| formula | space group | theory | longitudinal sound speed in the polycrystalline material [km/s] | transverse acoustic velocity v_T in polycrystalline form [km/s] | Θ_D (elastic) [K] |
|---|---|---|---|---|---|
| monoclinic Ni3PdAu3In2 | Cm | DFT-PBEsol | 3.940 | 1.546 | 211.1 |
| orthorhombic SrMn2Si2 | Fmmm | DFT-r2SCAN | 5.773 | 3.622 | 440.4 |
| WCoPt2 | I4/mmm | DFT-PBEsol | 5.099 | 2.725 | 377.5 |
| triclinic Sc4Ta2BC3 | P1 | DFT-PBEsol | 6.350 | 3.848 | 518.1 |
| cubic TaCoCuAl | F-43m | MACE-MPA-0 (machine-learned potential) | 5.346 | 2.378 | 335.7 |
| monoclinic Na2Li2NpO5 | Cm | DFT-r2SCAN | 4.635 | 2.662 | 389.4 |
| orthorhombic Hf6Re2WPt3 | Cmmm | DFT-PBEsol | 4.234 | 2.151 | 276.7 |
| tetragonal Co2Ni3 | I4/mmm | DFT-r2SCAN | 6.136 | 3.188 | 483.7 |
| monoclinic La4AlGa3 | C2/m | DFT-PBEsol | 4.032 | 2.324 | 264.6 |
| cubic Ba4O3 | P-43m | DFT-PBEsol | 3.245 | 1.498 | 160.6 |
| Mn3Fe8Si5 | Pm-3m | MACE-MPA-0 (machine-learned potential) | 6.876 | 3.972 | 595.6 |
| monoclinic Ga6Al4As3NP6 | C2 | PET-OMAD-S (machine-learned potential) | 5.893 | 3.309 | 405.7 |
| trigonal IrRhCoCu | P3m1 | DFT-r2SCAN | 5.342 | 2.797 | 397.1 |
| orthorhombic CoPt6Ni5 | Cmmm | DFT-PBEsol | 4.934 | 2.584 | 367.2 |
| monoclinic La2Pd6SnGe | C2/m | DFT-r2SCAN | 3.861 | 1.830 | 222.4 |
| monoclinic Sn7Si5 | Cm | DFT-r2SCAN | 4.495 | 2.551 | 269.4 |